Calculations on LiPbCeBr6 [P-31c] with r²SCAN+U shifted to the HSE06 gap yield a refractive index perpendicular to the c axis at 589 nm of 1.88 and a c-axis refractive index at 589 nm of 1.87.